First-principles data

| crystal | space group | case | theory | result |
|---|---|---|---|---|
| Y2Ge2Bi | P4/mbm | neutral Y vacancy, 30-atom cell | r2SCAN meta-GGA | density of states within about 0.4 eV of the Fermi energy 0.431 states/eV per atom |
| In3Ga3N5As | P3m1 | P substituting for N (site 2 of 5), 1 in 20 | HSE06 hybrid DFT | calculated E_gap (HOMO-LUMO) 0.000 eV |